Simulation summary

1. InAl3P4 (P-43m), Hf on Al's site, an ordered alloy: r2SCAN distance from the Hf atom to its nearest neighbour, P (charge 0) 2.52 Å, displacement of the Hf atom from the lattice site (charge 0) 0.01 Å